Computed values

PdPbF6 (space group R-3m) by PET-MAD-S 1.6 (machine-learned potential) -> mean atomic volume 13.4 Å³/atom
LiHg2GaSe4 (space group I-4) by WC -> B<sub>0</sub> 46 GPa